Compound, Symmetry, Case, Method, Heat of formation [eV atom⁻¹]
Zr2FeN, P63/mmc, -, DFT-r2SCAN, -0.79
MnOsB2, P-6m2, -, DFT-r2SCAN, -0.18
Cu3VO6, P-1, -, DFT-HSE06, -1.22
Ti2Ge2O5, P2_1, -, r2SCAN+U, -2.44
MnPt2AsF3, Imma, -, r2SCAN+rVV10, -1.71
Sr3In2N4, C2/c, NSP calculation, DFT-r2SCAN, -0.53
NaTaWN4, P-1, -, r2SCAN+rVV10, -0.84
MgGeBi2, R-3m, -, r2SCAN+rVV10, 0.11
KTlRhMo2O3(PO4)3, P21/m, -, r2SCAN+U, -2.06
AgAu2NpSe6, C2/m, -, r2SCAN+rVV10, -0.42
NiAuO2(NO3), P6_3/m, -, r2SCAN+rVV10, -0.39
BaInNb2N5, Pna2_1, -, r2SCAN+rVV10, -0.96
Zn4MoO7, R3, -, DFT-r2SCAN, -1.64
Co2F7, C2/c, -, r2SCAN+U, -1.84
Sc4Zr5S9, P-6m2, -, r2SCAN+rVV10, -1.97
In(NH3)F3, R3c, -, DFT-r2SCAN, -1.63
ZrSbAs, Pnma, -, r2SCAN+rVV10, -0.81
CuCo3O5, P3m1, -, r2SCAN+U, -0.96
CuTiS2, Pmn2_1, -, r2SCAN+rVV10, -1.11
ScMoO2, C2/c, -, r2SCAN+U, -2.59
ZnCr2(PO4)2, C2/c, -, r2SCAN+U, -2.21
In2MoO3, P-1, -, DFT-r2SCAN, -1.48
ZrSeS, P2/m, -, r2SCAN+rVV10, -1.68
Mn2RuSn, I-4m2, -, DFT-r2SCAN, -0.20
Cu5Se3, P-3m1, -, r2SCAN+rVV10, -0.11
Na4MgWO6, P-1, -, r2SCAN+rVV10, -2.34
Ni2Al6O11, P1, -, r2SCAN+U, -2.94
Cs3MgInSn3, P2_1/m, -, DFT-r2SCAN, -0.33
Ti3WN6, Ia-3, -, DFT-r2SCAN, -1.23
MgPdCu, Pnma, -, DFT-r2SCAN, -0.34
ZnInSbTe, R3m, -, r2SCAN+rVV10, -0.32
SnSi2O5, C2, -, r2SCAN+rVV10, -2.63